compound & space group & system & theory & remark & energy of substitution [eV] \\
\hline
hexagonal La2O3 & P-3m1 & Ti substituting for La, 1 in 18 & r2SCAN+rVV10 & doubtful: the run may have ended in a false, metastable or unconverged electronic or spin state & 2.55 \\
hexagonal Zr3N2S & P63/mmc, hexagonal & C dopant on a S site, substituted fraction x = 1/6 & GGA-PBEsol & - & 2.93 \\
orthorhombic SnTl2Te5 & Fmmm, orthorhombic & Bi dopant on a Te site (4-fold site), substituted fraction x = 1/20 & WC & doubtful: it includes the strain energy of another functional's geometry & -0.01 \\
orthorhombic BaO6Cl2 & Fdd2, orthorhombic & F dopant on an O site (site 2 of 3), substituted fraction x = 1/24 & DFT-LDA & doubtful: it includes the strain energy of another functional's geometry & -0.92 \\
orthorhombic potassium tritelluride & Pnma, orthorhombic & Na dopant on a K site, substituted fraction x = 1/24 & r²SCAN & - & 0.53 \\
monoclinic Nb6O & C2/m, monoclinic & C dopant on an O site, substituted fraction x = 1/4 & r²SCAN & - & 3.19 \\
tetragonal Zr3Ge2 & P4/mbm, tetragonal & Nb dopant on a Zr site (4-fold site), substituted fraction x = 1/18 & r²SCAN & - & 0.43 \\
cubic Sc2O3 & Ia-3 & Sr substituting for Sc (site 1 of 2), 1 in 16 & GGA-PBEsol & - & 4.97 \\
monoclinic Y3GeTe2 & C2/m, monoclinic & I dopant on a Te site (site 1 of 3), substituted fraction x = 1/12 & HSE & - & 1.42 \\
orthorhombic Al8MoTaTi2 & Pmm2, orthorhombic & Zn dopant on an Al site (site 3 of 8), substituted fraction x = 1/16 & BEEF-vdW & doubtful: it includes the strain energy of another functional's geometry & 0.38 \\
tetragonal Ti2Ge & I4/mcm, tetragonal & In dopant on a Ge site, substituted fraction x = 1/8 & DFT-LDA & doubtful: it includes the strain energy of another functional's geometry & 2.29 \\
hexagonal BeNaSb & P63/mmc, hexagonal & Si dopant on a Sb site, substituted fraction x = 1/8 & MACE-MPA-0 (machine-learned potential) & - & 1.10 \\
rhombohedral Cu2BaSi & R-3m, rhombohedral & Li dopant on a Cu site, substituted fraction x = 1/16 & r²SCAN & - & 0.00 \\
monoclinic W2OF8 & C2/m, monoclinic & Ta dopant on a W site, substituted fraction x = 1/6 & r2SCAN+rVV10 & doubtful & -3.75 \\
ZrZn & Pm-3m & Ga substituting for Zn, 1 in 16 & PET-MAD-S 1.6+D3(BJ) (machine-learned potential) & - & -0.57 \\
Mg2MnO3 & C2/m & Li substituting for Mg, 1 in 8 & HSE & - & 1.60 \\